Calculated properties

1. EuRh2P2 (I4/mmm), neutral Eu vacancy, Eu-rich: r2SCAN meta-GGA formation energy before relaxation 3.42 eV, ΔM_net 6.5 μ_B
2. Rh0.25Cd0.75Se (P63mc), random-alloy phase: r2SCAN+rVV10 (remark: The cell didn't keep the structure that is given, since its atoms lie 0.40 Å (rms) from their sites, so its values are those of a distorted form; One of its two starts of the spins gave no result, and may have been far lower, so its energies are only upper limits) mixing energy 122.3 meV atom⁻¹, solid-solution interaction parameter W 1.305 eV per shared site, mass density 6.11 g/cc, volume in excess of the Vegard's law prediction -1.3 %
3. trigonal InGeS3(0001) surface (P-31m), 3 S termination above Ge: r2SCAN+rVV10 E_surf 0.14 J/m2
4. tetragonal BeCN2 (I-42d), scandium-on-beryllium substitution: HSE06 hybrid DFT trap level Et − Ev (+/-) 3.65 eV, trap depth Ec − Et (+/-) 2.16 eV, trap level Et − Ev (-/2-) 5.31 eV, trap depth Ec − Et (-/2-) 0.50 eV, trap level Et − Ev (2-/3-) 5.53 eV, trap depth Ec − Et (2-/3-) 0.27 eV
5. rhombohedral SrCaSe2(10-17) surface (R-3m), half a plane of Sr termination above Se, from the bulk band edges: HSE06 hybrid DFT ionisation energy 4.65 eV
6. orthorhombic HgZn2S3 (Fdd2), vanadium-on-zinc substitution, site 8a at 0 0 1.0: r2SCAN with HSE06 band edges zero-phonon line (ZPL) for electron capture at q = +2 1.77 eV, relaxation energy for electron capture in charge state +2 0.34 eV, average phonon energy ⟨ħω⟩ for electron trapping at a defect of charge +2 36 meV, S (Huang–Rhys, lower bound) for e⁻ capture at q = +2 9.7, classical ΔEb for nonradiative electron capture at charge +2 1.48 eV, luminescence band maximum for radiative capture of an electron by the defect with charge +2 1.43 eV
7. B20-type manganese monogermanide(110) surface, Ge termination above MnGe: r2SCAN meta-GGA μ_loc (topmost Mn atoms) 3.58 μ_B
8. cubic yttrium sesquioxide, pair made of an aluminum-on-yttrium substitution and a fluorine-on-oxygen substitution: PBE0 complex binding energy (> 0 is attractive) for (Al_Y-F_O)^{2+} formed from Al_Y^{+} + F_O^{+} 0.30 eV, complex binding energy (> 0 is attractive) for (Al_Y-F_O)^{+} formed from Al_Y^{0} + F_O^{+} 0.53 eV, complex binding energy (> 0 is attractive) for (Al_Y-F_O)^{0} formed from Al_Y^{0} + F_O^{0} 0.62 eV, complex binding energy (> 0 is attractive) for (Al_Y-F_O)^{-} formed from Al_Y^{0} + F_O^{-} 0.65 eV
9. orthorhombic chromium(III) phosphide(101) surface (Pnma), P termination above CrP: r2SCAN meta-GGA μ_loc (topmost Cr atoms) 2.69 μ_B
10. orthorhombic lanthanum indium oxide, fluorine-on-oxygen substitution, site 4c at 0.46 0.25 0.61, in the growth that favours it most: r2SCAN with HSE06 band edges formation energy in the +1 charge state with the Fermi level at the valence band maximum -2.12 eV, formation energy in the 0 charge state with the Fermi level at the valence band maximum 2.18 eV, formation energy in the -1 charge state with the Fermi level at the valence band maximum 6.57 eV
11. zirconium(IV) oxide, boron hopping between interstitial positions, monoclinic, q = +3: RPA+ on HSE06's orbitals (remark: this method missed its lab check) barrier height for migration in the [0 0 1] direction 0.61 eV
12. monoclinic Sr2ZnAsN(10-1) surface (P21/m), As termination above Sr, from the bulk band edges: HSE06 hybrid DFT ionisation energy 3.62 eV
13. Po0.257Zr0.743O2 (Fm-3m), random-alloy phase: HSE06 hybrid DFT (remark: The cell didn't keep the structure that is given, since its atoms lie 0.38 Å (rms) from their sites, so its values are those of a distorted form) theoretical Eg 4.54 eV
14. cubic VRuAs(111) surface (F-43m), As termination above Ru, from the bulk band edges: r2SCAN meta-GGA ionisation energy 5.26 eV
15. triclinic AgNi(SO4)2(10-2) surface (P-1), O termination above O: r2SCAN meta-GGA E_surf 0.41 J/m2
16. tetragonal CdZn3Se4 (P-4m2), selenium on the cadmium site: r2SCAN+rVV10 with HSE06 band edges N_unpaired (q = +2) 0.00, N_unpaired (q = +1) 1, N_unpaired (q = 0) 0.00, N_unpaired (q = -1) 1, N_unpaired (q = -2) 0.00
17. trigonal GeAs4Se7(10-12) surface (P-3m1), Se termination above AsSe, from the bulk band edges: r2SCAN+rVV10 ionisation energy 5.03 eV
18. monoclinic hafnium(IV) oxide, pair made of a lutetium-on-hafnium substitution and a titanium-on-hafnium substitution: r2SCAN meta-GGA complex binding energy (> 0 is attractive) for (Lu_Hf-Ti_Hf)^{-} formed from Lu_Hf^{-} + Ti_Hf^{0} 0.14 eV, complex binding energy (> 0 is attractive) for (Lu_Hf-Ti_Hf)^{2-} formed from Lu_Hf^{-} + Ti_Hf^{-} -0.16 eV, complex binding energy (> 0 is attractive) for (Lu_Hf-Ti_Hf)^{3-} formed from Lu_Hf^{-} + Ti_Hf^{2-} -0.37 eV
19. YSc2N3 (P-3m1), Zr on Y's site: HSE06 hybrid DFT trap level Et − Ev (+/0) 0.91 eV, trap depth Ec − Et (+/0) 0.00 eV
20. rhombohedral CdGaAsS (R3m), indium-on-cadmium substitution, in the growth that favours it most: r2SCAN with HSE06 band edges formation energy (EF = Eg/2) -0.14 eV
21. okayamalite (Ca2SiB2O7), lithium-on-calcium substitution, in the growth that favours it most: r2SCAN with HSE06 band edges (remark: further charges may be stable) formation energy (EF = Eg/2) -0.28 eV
22. β-trisilicon tetranitride (P63/m), cadmium-on-silicon substitution: r2SCAN with HSE06 band edges (remark: further charges may be stable) N_unpaired (q = 0) 2, N_unpaired (q = -1) 1, N_unpaired (q = -2) 0.00
23. monoclinic YSc3Se6 (P21/m), manganese-on-scandium substitution, site 2e at 0.71 0.25 0.98: r2SCAN with HSE06 band edges zero-phonon line (ZPL) for electron capture at q = 0 0.63 eV, relaxation energy for electron capture in charge state 0 0.41 eV, average phonon energy ⟨ħω⟩ for electron trapping at a defect of charge 0 21 meV, S (Huang–Rhys, lower bound) for e⁻ capture at q = 0 19.3, classical ΔEb for nonradiative electron capture at charge 0 0.03 eV
24. chalcopyrite zinc germanium dinitride(110) surface, N termination above ZnGe, from the bulk band edges: HSE06 hybrid DFT ionisation energy 6.71 eV